Simulation summary

We ran PET-OMAD-S (machine-learned potential) on InGaAlP3 [P3m1] and found that its bulk modulus is 74 GPa.
We ran r²SCAN on tetragonal Mo-Pd compound MoPd3 [I4/mmm] and found that its bulk modulus is 231 GPa.
When trigonal BaSr2Al2MoO9 [P-3m1] is calculated with PBEsol, the bulk modulus is 166 GPa.
When Mg6SnO8 [Fm-3m] is calculated with PBEsol, the bulk modulus is 131 GPa.
We ran r²SCAN on tetragonal gadolinium zirconium oxide (Gd3ZrO) [P-4m2] and found that its bulk modulus is 63 GPa.
When PbZn2HgSe2Te2 [Cm] is calculated with PBEsol, the bulk modulus is 30 GPa.
When cubic Sc-Ti-Mo compound ScTiMo4 [F-43m] is calculated with PBEsol, the bulk modulus is 190 GPa.
When orthorhombic calcium palladium oxide (Ca2PdO4) [Cmmm] is calculated with SevenNet-l3i5 (machine-learned potential), the bulk modulus is 94 GPa.
When rhombohedral tantalum tungsten nitride (TaW2N3) [R32] is calculated with PET-OMAD-S (machine-learned potential), the bulk modulus is 351 GPa.
We ran MACE-MPA-0 (machine-learned potential) on Rb2BeO2 [I4/mmm] and found that its bulk modulus is 23 GPa.
We ran PET-OMAD-S (machine-learned potential) on orthorhombic Sn2GeSiO8 [Cmmm] and found that its bulk modulus is 221 GPa.
When PbSbO2I [P21/m] is calculated with PBEsol, the bulk modulus is 34 GPa.
We ran r²SCAN on cubic zirconium germanide (ZrGe) [Fm-3m] and found that its bulk modulus is 116 GPa.
We ran PBEsol on orthorhombic Y2MnRe3Al4C2 [Fmmm] and found that its bulk modulus is 168 GPa.
We ran PET-OMat-S (machine-learned potential) on BaSrCa2Au4Ag4 [C2/m] and found that its bulk modulus is 45 GPa.
We ran MACE-MPA-0 (machine-learned potential) on triclinic Zr4AsP3Te2Se2 [P1] and found that its bulk modulus is 78 GPa.